First-principles data

compound, symmetry, method, formation energy per atom [eV/atom], lab value
Li12Mg4Pd5Ge5Te3, R3m, r2SCAN+rVV10, -0.69, -
Na2Si2O5, P21/c, r²SCAN, -2.72, "formation enthalpy -589.8 kcal/mol (β, 298 K, form stable up to 951 K)"
La2Zn6Ge3, P-62m, r²SCAN, -0.51, -
TaReP2, P-6m2, r²SCAN, -0.56, -
K2AgInSb2, Ibam, r2SCAN+rVV10, -0.44, -
AgBeAuSiTe4, I-4, HSE06, -0.21, -
Ta2CuC, P63/mmc, r²SCAN, -0.29, -
YTa7O19, Pm, HSE06, -3.03, -
VO2F, Pbam, r2SCAN+U, -2.42, -
CaRu2H6, Pnma, r²SCAN, -0.32, -
Y3N2, Pnma, r²SCAN, -1.52, -
Sc2SnN, P63/mmc, r²SCAN, -1.41, -
Na3TlPd10Se12, Amm2, HSE06, -0.61, -
GeAs2Te4, R-3m, r2SCAN+D4, 0.00, -
CaY7N8, Fm-3m, r²SCAN, -1.78, -
Sc6O5, C2/m, r²SCAN, -2.85, -
YWB4, Pbam, HSE06, -0.64, -
claudetite I (As2O3), -, r2SCAN+rVV10, -1.30, "formation enthalpy -312.8 kcal/mol for As4O6 (monoclinic, 298 K)"
Fe2Ga3N5, Imm2, r²SCAN, -0.40, -
LBO (LiB3O5), Pna21, r²SCAN, -2.59, "formation enthalpy -1113.7 kcal/mol for Li2B6O10, or -2.683 eV/atom (polycrystal, 298 K, solution calorimetry)"
Sc3P2S, P63/mmc, r²SCAN, -1.88, -
ZnBe2S3, I-4m2, HSE06, -1.09, -
Ba2SbBr, Fd-3m, r2SCAN+rVV10, -1.79, -
Li13Cr3Mn2Si10HF10, P4mm, r²SCAN, -1.71, -